First-principles data

| Formula | Case | Functional | Remark | Result |
|---|---|---|---|---|
| Si dangling bond (backed by three Si) with Sb in place of the Si near the interface of SiO2 on Si0.75Ge0.25(001) strained to Si | 0.8 Å into the Si0.75Ge0.25 from interface 2 | HSE06 hybrid DFT | one site in one model | net spin moment, q = 0 0.00 μB; nearest-neighbor distance of the Sb atom, to Si, charge state 0 2.595 Å; Q(Sb) from IAO analysis, charge state 0 0.09 e |
| interstitial O near the interfaces of the HfO2/SiO2 stack on Si(001) | 2.7 Å into the amorphous SiO2 from interface 2, the first interface of SiO2 with HfO2, bonded to 2 Si at charge -1, bonded to 2 Si at charge -2 | HSE06 hybrid DFT | one site in one model; its rebonding leaves an atom further out short of a bond | net spin moment, q = -1 1 μB; nearest-neighbor distance of the O atom, to Si, charge state -1 1.606 Å; Q(O) from IAO analysis, charge state -1 -0.93 e; largest Hirshfeld atomic magnetic moment, on Si, in charge state -1 0.50 μB |
| W replacing Si near the interface of Si4O5N2 on Si(001) | 1.4 Å into the amorphous Si4O5N2 from interface 2, at a site bonded to 1 N + 3 O | HSE06 hybrid DFT | one site in one model | net spin moment, q = +1 1 μB; nearest-neighbor distance of the W atom, to O, charge state +1 1.800 Å; Q(W) from IAO analysis, charge state +1 1.75 e; largest Hirshfeld atomic magnetic moment, on W, in charge state +1 0.75 μB |
| gallium vacancy in the vicinity of the interface between a pseudomorphic Al0.5Ga0.5N layer and GaN(0001) | 4.2 Å into the GaN from interface 2, the N face, (000-1), of GaN against Al0.5Ga0.5N, at a site bonded to 4 N | HSE06 hybrid DFT | one site in one model; the defect moves or rebonds away from this site | net spin moment, q = +4 1 μB; shortest N-N distance across the vacancy in charge state +4 1.43 Å; largest Hirshfeld atomic magnetic moment, on N, in charge state +4 0.42 μB |
| oxygen vacancy near the GeO2/Ge(110) interface | 5.2 Å into the amorphous GeO2 from interface 1, at a site bonded to 2 Ge | HSE06 hybrid DFT | one site in one model | net spin moment, q = 0 0.00 μB; shortest Ge-Ge distance across the vacancy in charge state 0 2.58 Å |
| O vacancy in the interfacial region of orthorhombic HfO2(100) on amorphous Al2O3 | 1.0 Å into the amorphous Al2O3 from interface 2, at a site bonded to 2 Al + 1 Hf | HSE06 hybrid DFT | one site in one model | net spin moment, q = +2 0.00 μB; shortest Al-Al distance across the vacancy in charge state +2 3.36 Å |
| calcium atom replacing tungsten in a free-standing 2H-WSe2 monolayer | - | HSE06 hybrid DFT | the spin is unsure; such sites, shapes and spins missed their lab check | net spin magnetic moment (q = 0) 2 μB |
| O vacancy with added F near the interface of SiO2 on the polar faces of 4H-SiC | 0.7 Å into the amorphous SiO2 from interface 2, the C face, (000-1), of 4H-SiC against SiO2 | HSE06 hybrid DFT | one site in one model; its depth differs with its charge | net spin moment, q = -1 0.00 μB; nearest-neighbor distance of the F atom, to Si, charge state -1 1.571 Å; Q(F) from IAO analysis, charge state -1 -0.54 e |